Relaxed structures from a DFT study of interstitial Li at the In core of the 90° Shockley partial in InP (F-43m)

They can include metastable forms and reference structures, such as a clean host or a free molecule. Learned potentials proposed many of the starting structures, and made any amorphous part.

The defect in the dipole's cell (In288LiP288, charge +1), relaxed in r2SCAN:
577
Lattice="20.4103 -20.5032 0.021 22.9027 20.5032 -0.0398 0 0 16.707" pbc="T T T"
P 11.418 -10.66 0.02
P 21.139 -7.263 0.004
P 28.302 -7.265 0.002
In 23.549 -6.399 0.001
In 30.701 -6.432 0.023
P 30.78 -3.865 0.01
P 37.69 -3.93 -0.002
P 23.696 -3.838 -0.003
In 3.946 -2.972 0.009
In 18.937 -2.983 -0.003
In 11.323 -2.822 0.018
P 19.366 -0.451 -0.007
In 1.1 0.43 0.002
In 8.179 0.421 0.046
P 36.876 2.938 -0.009
P 22.073 2.991 -0.01
In 17.38 3.904 -0.003
In 24.489 3.865 -0.013
P 17.442 6.446 0.005
P 24.598 6.42 -0.007
P 31.883 6.362 0.038
In 19.832 7.283 -0.004
In 27.017 7.263 0
In 34.305 7.251 -0.01
P 12.647 9.793 -0.013
P 19.84 9.833 0.003
P 27.048 9.825 -0.007
In 15.04 10.627 0.032
In 22.233 10.693 -0.01
In 29.465 10.673 0.01
P 29.421 13.24 -0.014
P 22.179 13.25 -0.017
In 17.388 14.025 -0.004
In 24.58 14.104 -0.022
In 19.634 17.494 -0.032
In 8.921 -6.401 0.06
P 3.527 -0.438 0.067
In 31.866 3.78 0.112
P 15.003 13.175 0.088
In 14.547 0.602 0.205
In 33.182 -3.088 0.288
P 33.931 -0.616 0.902
In 12.064 0.626 1.482
P 36.004 -0.628 1.741
In 12.677 -6.302 2.035
P 12.781 -3.721 1.968
P 30.052 -0.498 2.006
In 25.391 0.446 1.991
In 40.843 0.449 2.038
P 11.427 3.059 2.02
In 6.753 3.902 2.035
In 9.064 7.284 2.031
In 23.217 17.513 2.049
P 22.837 20.058 2.046
P 17.622 -17.506 2.088
In 20.033 -16.647 2.094
P 19.913 -14.094 2.092
P 27.082 -14.057 2.068
In 15.032 -13.27 2.098
In 22.319 -13.24 2.091
P 15.04 -10.69 2.096
P 22.286 -10.684 2.088
P 29.447 -10.678 2.078
In 31.857 -9.899 2.089
In 10.212 -9.774 2.12
In 17.469 -9.827 2.095
In 24.686 -9.822 2.089
P 31.843 -7.361 2.093
P 17.523 -7.259 2.103
P 24.721 -7.267 2.087
P 10.237 -7.184 2.113
In 19.951 -6.404 2.094
In 27.12 -6.422 2.086
P 27.227 -3.863 2.076
P 5.223 -3.818 2.098
P 20.1 -3.844 2.097
In 36.511 -3.142 2.102
In 22.527 -2.966 2.08
In 29.622 -3.04 2.094
In 15.31 -2.914 2.072
P 15.913 -0.431 2.121
P 22.95 -0.427 2.058
In 4.775 0.436 2.132
In 18.289 0.431 2.111
P 4.391 2.98 2.07
P 18.51 2.986 2.084
P 25.71 2.993 2.062
In 35.542 3.721 2.077
In 28.163 3.823 2.072
In 20.903 3.856 2.084
In 13.793 3.953 2.05
P 35.507 6.321 2.065
P 21.005 6.412 2.086
P 28.242 6.392 2.081
P 13.842 6.483 2.083
In 30.675 7.235 2.132
In 16.248 7.267 2.095
In 23.404 7.28 2.084
P 16.244 9.811 2.116
P 23.434 9.84 2.081
P 30.704 9.819 2.096
In 18.634 10.663 2.093
In 25.842 10.696 2.082
P 18.582 13.215 2.094
P 25.805 13.258 2.07
In 20.966 14.086 2.075
In 28.215 14.125 2.084
P 20.833 16.642 2.057
In 34.223 -6.54 2.222
In 7.634 -2.904 2.159
P 33.033 2.885 2.249
P 7.234 -0.372 2.257
P 34.164 -4.001 2.41
In 32.353 0.415 2.652
P 12.324 -0.411 3.862
In 28.831 0.428 4.038
In 37.081 0.427 3.99
In 11.648 -2.869 4.112
P 26.447 -0.439 4.13
P 39.561 -0.437 4.055
In 1.13 0.436 4.15
P 14.925 2.978 4.122
P 36.847 2.971 4.147
P 7.875 3.106 4.143
In 39.287 3.838 4.129
In 10.264 3.948 4.12
P 10.255 6.487 4.122
P 24.437 16.649 4.138
In 19.633 17.526 4.133
P 21.227 -17.518 4.18
In 23.626 -16.658 4.184
P 16.276 -14.105 4.179
P 23.506 -14.106 4.179
In 18.698 -13.248 4.178
In 25.901 -13.25 4.174
P 11.423 -10.682 4.194
P 18.679 -10.688 4.178
P 25.853 -10.699 4.176
In 28.25 -9.871 4.17
In 13.837 -9.77 4.173
In 21.093 -9.832 4.177
P 21.143 -7.273 4.176
P 28.247 -7.33 4.175
P 13.865 -7.183 4.153
In 30.659 -6.594 4.188
In 16.318 -6.365 4.185
In 23.547 -6.403 4.173
In 9.024 -6.238 4.198
P 30.64 -4.069 4.167
P 37.7 -3.904 4.204
P 16.443 -3.803 4.198
P 23.687 -3.847 4.167
P 9.07 -3.631 4.196
In 3.936 -2.987 4.182
In 18.911 -2.962 4.182
In 26.092 -2.986 4.162
P 3.535 -0.446 4.174
P 19.369 -0.432 4.237
In 14.723 0.408 4.2
In 21.799 0.439 4.178
P 29.357 2.948 4.183
P 22.09 2.989 4.166
In 17.315 3.834 4.165
In 24.506 3.857 4.155
P 17.408 6.392 4.181
P 24.616 6.42 4.164
P 31.879 6.351 4.242
In 34.309 7.232 4.162
In 12.653 7.292 4.171
In 19.803 7.251 4.173
In 27.033 7.279 4.166
P 12.639 9.83 4.176
P 19.826 9.806 4.177
P 27.078 9.85 4.163
In 15.048 10.615 4.212
In 22.22 10.677 4.17
In 29.497 10.729 4.175
P 22.17 13.235 4.162
P 29.507 13.313 4.157
In 17.39 14.043 4.188
In 24.569 14.094 4.156
In 31.849 3.77 4.332
P 15.023 13.154 4.265
In 8.363 0.592 4.388
In 32.925 -3.126 4.489
P 32.252 -0.636 5.128
In 10.847 0.597 5.657
P 30.174 -0.632 5.949
P 36.12 -0.501 6.136
In 40.815 0.433 6.145
In 29.582 -3.126 6.24
In 25.363 0.461 6.247
P 11.432 3.043 6.18
In 20.893 3.842 6.25
In 13.824 3.862 6.225
In 28.129 3.854 6.244
P 13.835 6.417 6.24
In 9.065 7.28 6.223
P 25.798 13.241 6.24
In 20.966 14.094 6.246
In 28.208 14.104 6.235
P 20.831 16.653 6.223
In 23.218 17.524 6.223
P 22.847 20.073 6.192
P 17.599 -17.518 6.26
In 20.017 -16.661 6.266
P 19.902 -14.104 6.269
P 27.082 -14.066 6.276
In 22.311 -13.251 6.269
In 15.073 -13.224 6.267
P 15.055 -10.657 6.255
P 22.278 -10.693 6.268
P 29.448 -10.678 6.262
In 31.852 -9.876 6.29
In 10.215 -9.771 6.277
In 17.483 -9.816 6.264
In 24.677 -9.83 6.261
P 17.533 -7.257 6.257
P 24.707 -7.276 6.264
P 31.842 -7.336 6.3
P 10.234 -7.182 6.272
In 27.109 -6.45 6.266
In 19.959 -6.404 6.262
In 12.674 -6.299 6.263
P 27.189 -3.896 6.262
P 5.2 -3.846 6.259
P 20.113 -3.85 6.257
P 12.748 -3.716 6.278
In 22.535 -2.976 6.259
In 36.503 -3.05 6.275
In 7.606 -2.916 6.261
In 15.257 -2.907 6.304
P 6.989 -0.431 6.317
P 22.958 -0.438 6.264
In 4.62 0.428 6.297
In 18.13 0.435 6.31
P 4.38 2.983 6.258
P 18.487 2.979 6.257
P 25.691 3.005 6.254
In 35.637 3.841 6.277
In 6.754 3.889 6.258
P 21 6.402 6.259
P 28.232 6.415 6.262
P 35.557 6.402 6.251
In 16.23 7.247 6.271
In 23.402 7.266 6.251
In 30.662 7.263 6.305
P 16.239 9.795 6.298
P 23.431 9.827 6.255
P 30.7 9.838 6.267
In 18.632 10.648 6.265
In 25.84 10.681 6.25
P 18.589 13.199 6.265
In 34.234 -6.53 6.368
P 15.667 -0.373 6.42
P 33.217 2.94 6.431
P 34.188 -3.986 6.486
In 33.841 0.463 6.823
P 10.572 -0.433 8.031
In 29.13 0.434 8.192
In 37.357 0.404 8.168
In 25.894 -13.201 8.348
In 13.846 -9.804 8.349
In 28.276 -9.819 8.348
P 13.898 -7.232 8.325
In 8.941 -6.37 8.35
In 16.341 -6.397 8.349
P 16.494 -3.844 8.343
In 26.103 -2.96 8.344
In 11.272 -2.894 8.256
P 19.37 -0.451 8.346
P 39.743 -0.454 8.278
P 26.645 -0.432 8.261
In 21.774 0.443 8.33
P 36.876 2.937 8.346
P 7.933 2.984 8.324
P 22.074 2.991 8.343
P 29.391 2.976 8.311
P 15.005 3.111 8.336
In 10.292 3.899 8.279
In 17.381 3.904 8.349
In 24.49 3.865 8.34
In 39.29 3.852 8.323
P 10.253 6.444 8.303
P 24.598 6.42 8.347
In 34.307 7.245 8.343
In 12.655 7.251 8.327
In 19.832 7.283 8.349
P 12.646 9.792 8.34
P 27.05 9.825 8.345
In 22.233 10.693 8.342
P 29.435 13.244 8.331
P 22.177 13.25 8.336
In 17.388 14.025 8.349
In 24.578 14.104 8.326
P 24.45 16.661 8.312
In 19.634 17.493 8.32
P 21.216 -17.521 8.356
In 23.613 -16.657 8.361
P 16.28 -14.092 8.359
P 23.51 -14.099 8.357
In 18.701 -13.239 8.36
P 11.42 -10.673 8.368
P 18.677 -10.678 8.357
P 25.872 -10.653 8.351
In 21.093 -9.824 8.356
P 21.14 -7.264 8.356
P 28.302 -7.265 8.356
In 23.549 -6.399 8.354
In 30.701 -6.432 8.377
P 30.78 -3.865 8.363
P 37.69 -3.93 8.351
P 8.855 -3.814 8.363
P 23.696 -3.838 8.352
In 3.955 -2.976 8.352
In 18.94 -2.984 8.351
P 3.53 -0.44 8.419
In 1.103 0.429 8.354
In 8.184 0.413 8.387
P 17.442 6.445 8.358
P 31.883 6.358 8.39
In 27.018 7.263 8.352
P 19.839 9.833 8.356
In 15.04 10.626 8.386
In 29.467 10.679 8.355
P 15.003 13.175 8.442
In 14.555 0.6 8.548
In 31.866 3.778 8.465
In 33.182 -3.088 8.642
P 33.931 -0.616 9.256
In 12.062 0.609 9.803
P 36.004 -0.629 10.095
P 12.769 -3.722 10.265
In 25.39 0.445 10.345
P 17.622 -17.506 10.441
In 20.033 -16.648 10.446
P 19.912 -14.094 10.445
P 27.082 -14.059 10.421
In 15.031 -13.271 10.449
In 22.319 -13.241 10.444
P 15.04 -10.69 10.442
P 22.286 -10.685 10.441
P 29.447 -10.679 10.431
In 31.857 -9.899 10.442
In 17.469 -9.827 10.447
In 24.686 -9.822 10.443
P 31.842 -7.361 10.447
P 17.524 -7.26 10.449
P 24.721 -7.267 10.44
P 10.24 -7.192 10.423
In 19.951 -6.405 10.446
In 27.12 -6.422 10.44
In 12.68 -6.298 10.376
P 27.227 -3.863 10.431
In 22.526 -2.967 10.435
In 29.622 -3.04 10.448
In 15.298 -2.921 10.404
P 30.052 -0.498 10.36
P 22.949 -0.427 10.413
In 40.843 0.449 10.391
P 4.391 2.978 10.424
P 11.426 3.043 10.368
P 18.509 2.985 10.437
P 25.709 2.993 10.416
In 35.542 3.72 10.433
In 28.163 3.822 10.425
In 6.754 3.899 10.385
In 13.788 3.948 10.4
In 20.902 3.855 10.437
P 35.507 6.32 10.422
P 21.004 6.411 10.439
P 28.241 6.39 10.433
P 13.841 6.479 10.436
In 9.064 7.283 10.384
In 16.246 7.265 10.447
In 23.403 7.279 10.437
P 23.432 9.838 10.434
P 30.703 9.816 10.443
In 18.633 10.662 10.446
In 25.84 10.694 10.43
P 18.582 13.214 10.447
P 25.799 13.256 10.42
In 20.966 14.086 10.428
In 28.208 14.122 10.411
P 20.833 16.641 10.409
In 23.217 17.512 10.398
P 22.837 20.058 10.397
In 10.212 -9.781 10.456
P 5.21 -3.821 10.458
P 20.1 -3.844 10.453
In 36.512 -3.143 10.455
In 7.619 -2.907 10.459
P 15.913 -0.437 10.47
In 4.778 0.434 10.483
In 18.288 0.43 10.461
In 30.674 7.232 10.481
P 16.243 9.809 10.47
In 34.223 -6.541 10.576
P 7.238 -0.375 10.61
P 33.033 2.885 10.604
P 34.164 -4.002 10.763
In 32.353 0.415 11.006
P 12.325 -0.393 12.206
In 37.081 0.427 12.344
In 11.688 -2.848 12.402
P 39.561 -0.437 12.408
In 28.831 0.428 12.392
P 21.226 -17.518 12.533
In 23.625 -16.658 12.535
P 16.277 -14.105 12.531
P 23.506 -14.105 12.532
In 25.901 -13.25 12.527
In 18.698 -13.249 12.531
P 11.422 -10.673 12.543
P 18.679 -10.688 12.53
P 25.853 -10.699 12.529
In 28.25 -9.872 12.524
In 13.843 -9.78 12.522
In 21.094 -9.832 12.53
P 21.142 -7.274 12.529
P 28.247 -7.33 12.529
P 13.876 -7.192 12.488
In 30.659 -6.594 12.541
In 16.33 -6.368 12.533
In 23.548 -6.403 12.526
In 8.982 -6.297 12.467
P 30.64 -4.069 12.521
P 16.43 -3.804 12.542
P 23.687 -3.847 12.522
P 9.062 -3.645 12.543
In 3.92 -2.985 12.531
In 18.906 -2.962 12.534
In 26.092 -2.985 12.516
P 3.534 -0.444 12.527
P 26.447 -0.439 12.484
In 1.127 0.436 12.502
In 14.729 0.412 12.544
In 21.796 0.438 12.532
P 29.357 2.949 12.537
P 14.925 2.979 12.474
P 22.088 2.988 12.52
P 36.848 2.971 12.502
P 7.877 3.107 12.495
In 17.315 3.835 12.517
In 39.288 3.837 12.483
In 10.267 3.945 12.467
In 24.505 3.855 12.508
P 17.408 6.392 12.535
P 24.614 6.418 12.518
P 10.256 6.484 12.474
In 34.308 7.234 12.517
In 12.654 7.291 12.524
In 19.803 7.25 12.526
In 27.031 7.274 12.518
P 12.639 9.829 12.529
P 19.825 9.806 12.53
P 27.071 9.844 12.515
In 22.219 10.676 12.523
In 29.49 10.713 12.519
P 22.169 13.234 12.516
P 29.477 13.298 12.5
In 17.39 14.043 12.542
In 24.568 14.092 12.508
P 24.427 16.647 12.492
In 19.633 17.527 12.485
P 37.7 -3.904 12.557
P 19.363 -0.432 12.591
P 31.879 6.353 12.595
In 15.048 10.614 12.566
P 15.024 13.154 12.618
In 8.365 0.594 12.733
In 31.849 3.771 12.686
In 32.926 -3.126 12.843
P 32.253 -0.635 13.482
In 10.846 0.599 14.008
P 30.174 -0.631 14.303
P 36.12 -0.502 14.489
In 40.814 0.433 14.498
P 11.432 3.042 14.533
P 22.846 20.074 14.545
P 17.599 -17.517 14.614
In 20.017 -16.661 14.62
P 19.902 -14.104 14.623
P 27.082 -14.066 14.628
In 22.311 -13.251 14.622
In 15.075 -13.227 14.62
P 15.057 -10.658 14.608
P 22.278 -10.693 14.621
P 29.448 -10.679 14.615
In 31.852 -9.877 14.643
In 10.215 -9.783 14.631
In 17.486 -9.818 14.617
In 24.677 -9.83 14.614
P 17.536 -7.257 14.61
P 24.707 -7.277 14.618
P 10.225 -7.155 14.619
In 27.109 -6.45 14.62
In 19.962 -6.405 14.616
In 12.734 -6.346 14.616
Li 10.212 -4.558 14.606
P 5.176 -3.851 14.615
P 27.19 -3.896 14.616
P 20.108 -3.849 14.61
P 12.708 -3.725 14.641
In 29.583 -3.126 14.593
In 22.533 -2.975 14.612
In 36.504 -3.05 14.629
In 7.551 -2.886 14.612
P 22.957 -0.437 14.617
In 25.362 0.461 14.601
P 4.379 2.988 14.611
P 18.484 2.978 14.61
P 25.692 3.006 14.608
In 20.891 3.84 14.603
In 35.636 3.844 14.631
In 6.755 3.889 14.61
In 13.824 3.862 14.579
In 28.13 3.856 14.598
P 13.834 6.416 14.594
P 20.999 6.401 14.612
P 28.233 6.418 14.615
P 35.557 6.407 14.606
In 16.229 7.246 14.625
In 9.065 7.279 14.575
In 23.401 7.265 14.605
P 23.43 9.826 14.608
P 30.697 9.846 14.621
In 18.632 10.647 14.619
In 25.839 10.678 14.604
P 18.59 13.199 14.619
P 25.796 13.24 14.594
In 20.966 14.094 14.601
In 28.205 14.101 14.592
P 20.829 16.653 14.578
In 23.214 17.525 14.579
P 31.842 -7.337 14.654
In 34.234 -6.53 14.722
In 15.274 -2.905 14.655
P 6.987 -0.407 14.672
In 4.608 0.434 14.651
In 18.125 0.434 14.664
In 30.664 7.264 14.659
P 16.239 9.795 14.651
P 34.188 -3.986 14.84
P 15.653 -0.37 14.774
P 33.218 2.941 14.785
In 33.842 0.464 15.177
P 10.578 -0.405 16.4
In 29.13 0.435 16.545
In 37.357 0.404 16.522
P 39.743 -0.453 16.632
P 26.645 -0.432 16.614
In 10.294 3.902 16.632
P 21.216 -17.52 16.71
In 23.612 -16.655 16.716
P 16.28 -14.092 16.714
P 23.51 -14.097 16.711
In 18.702 -13.239 16.714
In 25.894 -13.201 16.701
P 18.677 -10.678 16.711
P 25.872 -10.653 16.704
In 13.852 -9.814 16.707
In 21.093 -9.824 16.71
In 28.276 -9.82 16.701
P 13.909 -7.24 16.697
In 16.353 -6.398 16.707
P 8.876 -3.812 16.702
P 16.484 -3.844 16.703
In 26.103 -2.96 16.697
In 21.772 0.443 16.684
P 7.933 2.989 16.679
P 29.392 2.978 16.665
P 15.004 3.111 16.691
In 39.291 3.852 16.677
P 10.254 6.446 16.656
In 12.656 7.252 16.681
P 24.446 16.66 16.667
